Computed values

When InGaPSb (space group P4mm) (on the lattice of InGaAsSb) is calculated with DFT-r2SCAN, the average nearest-neighbor distance ⟨dNN⟩ is 2.624 Å and the mean distance between the phosphorus site and the 5 closest atoms is 2.718 Å.
We ran DFT-PBEsol on xenotime yttrium(III) phosphate (space group No. 141) (same cell size and shape as LuPO4) and found that its average nearest-neighbor distance ⟨dNN⟩ is 1.660 Å and its mean distance between the yttrium site and the 8 closest atoms is 2.302 Å.
We ran DFT-PBEsol on Hf1 N4 V2 Zr1 (space group No. 65) (same cell size and shape as HfZrTi2N4) and found that its average nearest-neighbor distance ⟨dNN⟩ is 2.186 Å and its mean distance between the vanadium site and the 6 closest atoms is 2.196 Å.
When cubic dimagnesium germanide (same cell size and shape as Mg2Si) is calculated with DFT-PBEsol, the average nearest-neighbor distance ⟨dNN⟩ is 2.738 Å and the mean distance between the germanium site and the 8 closest atoms is 2.738 Å.
We ran DFT-PBEsol on ScInN2 (space group P4/mmm) (+2.4% shear strain between [001] and [110]) and found that its average nearest-neighbor distance ⟨dNN⟩ is 2.272 Å, its minimum first-shell coordination distance d_min of In is 2.272 Å and its largest In–ligand distance in the first coordination shell is 2.300 Å.
We ran DFT-PBEsol on B2 N1 P1 (space group No. 156) (+1.5% biaxial strain parallel to (0001), zero out-of-plane strain) and found that its average nearest-neighbor distance ⟨dNN⟩ is 1.702 Å, its minimum first-shell coordination distance d_min of P is 1.861 Å and its largest P–ligand distance in the first coordination shell is 1.976 Å.
We ran DFT-PBEsol on Ag1 Zr2 (space group No. 139) (+1.5% biaxial strain parallel to (001), zero out-of-plane strain) and found that its average nearest-neighbor distance ⟨dNN⟩ is 3.015 Å, its minimum first-shell coordination distance d_min of Ag is 3.015 Å and its largest Ag–ligand distance in the first coordination shell is 3.266 Å.
When Ba1 Rh2 (space group No. 227) is calculated with DFT-PBEsol (remark: doubtful), the average nearest-neighbor distance ⟨dNN⟩ is 2.902 Å.
When As1 Na1 Sn1 (space group No. 186) (same cell size and shape as NaSnP) is calculated with DFT-PBEsol, the average nearest-neighbor distance ⟨dNN⟩ is 2.755 Å and the mean distance between the arsenic site and the 3 closest atoms is 2.644 Å.
We ran DFT-PBEsol on Bi2 Cl1 La1 O4 (space group No. 123) (same cell size and shape as YBi2O4Cl) and found that its average nearest-neighbor distance ⟨dNN⟩ is 2.375 Å and its mean distance between the lanthanum site and the 8 closest atoms is 2.444 Å.
When As2 Ca1 Zn2 (space group No. 164) (same cell size and shape as CaZn2P2) is calculated with DFT-PBEsol, the average nearest-neighbor distance ⟨dNN⟩ is 2.518 Å and the mean distance between the arsenic site and the 4 closest atoms is 2.459 Å.
We ran DFT-PBEsol on wurtzite ZnTe (space group P63mc) (+2.4% uniaxial strain along [0001], other dimensions held) and found that its average nearest-neighbor distance ⟨dNN⟩ is 2.636 Å, its minimum first-shell coordination distance d_min of Zn is 2.636 Å and its largest Zn–ligand distance in the first coordination shell is 2.664 Å.